First-principles data

N vacancy near the interface of SiO2 on Si3N4 (model 2), 2.2 Å into the amorphous Si3N4 from interface 2, at a site bonded to 3 Si; DFT-HSE06 (remark: one site in one model; a metastable level; the glass itself may hold the carrier; not converged with the cell's size; this method missed its lab check; includes rebonding); E − EV of amorphous Si3N4 for the vertical +2 → +1 transition: 1.79 eV; relaxation energy after the vertical transition from charge +2 to +1: 1.44 eV; ΔQ (+2/+1): 3.3 amu^½ Å